First-principles data

When Nᵢ in beta-Ga₂O₃ (charge +1, spin 1, about Cs symmetry, nucleus: Ga with 4 O at 1.83 to 1.86 Å, 3.08 Å from the atom with the most spin) is calculated with r2SCAN on HSE06 geometries (remark: the sign means little, as η is near 1), the ⁶⁹Ga quadrupolar coupling constant CQ is -15.7 MHz.

When Ti_Ga in wurtzite GaN (space group P6₃mc) (charge 0, spin 1/2, about Cs symmetry, nucleus: Ga with 4 N at 1.94 to 1.96 Å, 3.16 Å from the atom with the most spin, mean of 2 alike) is calculated with PBEsol on HSE06 geometries, the ⁶⁹Ga quadrupolar coupling constant CQ is -4.17 MHz and the Voronoi spin population of the atom is 0.006 electrons.

We ran PBEsol on HSE06 geometries on the Mg_Zn-Fᵢ associate in GaInO₄Zn (space group P2/m) (Ga and Zn ordered in rows, charge 0, spin 1/2, about C1 symmetry, nucleus: Ga with 5 O at 1.88 to 2.12 Å, 3.55 Å from the atom with the most spin) (remark: a lower, rearranged state exists; the sign means little, as η is near 1) and found that its ⁶⁹Ga quadrupolar coupling constant CQ is -4.38 MHz.